Task: estimate the HSE06 hybrid DFT result for MnNi5Zn6 (space group Immm).
Answer: D(E) averaged from about 0.4 eV below to about 0.4 eV above E_F 0.251 states/eV per atom, spin polarization around the Fermi energy -11.12 % and largest local spin magnetic moment μ_spin 4.077 μ_B

Task: estimate the r2SCAN meta-GGA result for a neutral vacancy on the Fe sublattice (V_Fe) (4-fold site) in ZrFe6P4 (space group P-6m2) (33-atom host supercell, chemical potentials taken from the elemental phases).
Answer: formation energy 0.8 eV

Task: estimate the HSE06 hybrid DFT result for Ge-site Sn (Sn_Ge) (site 5 of 5) in Ge13Si (space group R3) (sublattice concentration 1/52).
Answer: computed largest gap near E_F 0.782 eV and computed energy separation between the highest filled and lowest empty states 0.782 eV

Task: estimate the r2SCAN meta-GGA result for a neutral Mg-on-Rh antisite (Mg_Rh) (site 1 of 2) in MgRh2Ni (space group I-4m2) (32-atom supercell).
Answer: D(E) averaged from about 0.4 eV below to about 0.4 eV above E_F 0.901 states/eV per atom

Task: estimate the DFT (PBEsol) result for a neutral Mn-on-Rh antisite (Mn_Rh) (site 1 of 2) in Ti2MnFeRh2Al2 (space group P-4m2) (32-atom supercell).
Answer: D(E) averaged from about 0.4 eV below to about 0.4 eV above E_F 0.695 states/eV per atom, spin polarization around the Fermi energy -52.46 %, net spin magnetic moment per cell 5.502 μ_B and largest local spin magnetic moment μ_spin 1.679 μ_B

Task: estimate the PBEsol+D3 result for an InAu2Sb(11-20) slab (space group R-3m) (6.3 Å thick) (remark: doubtful: the cell's symmetry or starting geometry may have kept it from a lower structure).
Answer: WF 4.6 eV

Q: What does HSE06 hybrid DFT give for the (110) surface of BaIr8P4 (space group I4/m) (14.6 Å film)?
A: The WF is 5.2 eV.

Q: What does vdW-DF-cx give for Zr3Sc3Sn2 (space group Fmmm)?
A: The D(E) averaged from about 0.4 eV below to about 0.4 eV above E_F is 1.264 states/eV per atom.

Task: estimate the HSE06 hybrid DFT result for a neutral Ge-on-Sn antisite (next to 3 Ge and 1 Sn) in Sn2Ge5 (space group P-1) (28-atom cell).
Answer: D(E) averaged from about 0.4 eV below to about 0.4 eV above E_F 0.034 states/eV per atom

Q: What does PET-OMAD-S (machine-learned potential) give for TlBr (space group P63/mmc)?
A: The formation energy is -0.9 eV per atom.
When TlBr (Pm-3m) is measured, the formation enthalpy is -0.898 eV/atom (single crystal, 298 K).

Q: What does HSE06 hybrid DFT give for Ba-site La (La_Ba) in BaAg2Sb2 (space group Cmme) (sublattice concentration 1/6)?
A: The energy of substitution is 0.0 eV.

Task: estimate the DFT (PBEsol) result for an InP(1 0 0) slab (space group P42/mnm) (10.8 Å thick).
Answer: ionization potential 5.3 eV
As measured, InP (F-43m) has an ionisation energy of 5.65 eV ((100) face, cleaned and annealed surface, UV photoemission).

Q: What does HSE06 hybrid DFT give for a RuIr2Co(1 1 0) slab (space group P4/mmm) (3.8 Å thick)?
A: The D(E) averaged from about 0.2 eV below to about 0.2 eV above E_F is 0.658 states/eV per atom, the spin polarization around the Fermi energy is -2.45 % and the largest local spin magnetic moment μ_spin is 2.225 μ_B.

Task: estimate the HSE06 hybrid DFT result for a thin film exposing the (010) face of W2Ga2Al7 (thickness ≈ 12 Å, indices referred to the ordered cell, Cd substituted for the outermost Ga).
Answer: WF 3.4 eV

Task: estimate the DFT (PBEsol) result for Mg substituting for Ag (next to 12 Ag) in PtAg3 (space group P-6m2) (16.7% Mg).
Answer: D(E) averaged from about 0.4 eV below to about 0.4 eV above E_F 0.361 states/eV per atom

Q: What does DFT-LDA give for an atomically thin sheet of HfMo2O8 (space group P-3m1) (1L) (remark: doubtful: it includes the strain energy of another functional's geometry)?
A: The formation energy is -2.6 eV per atom.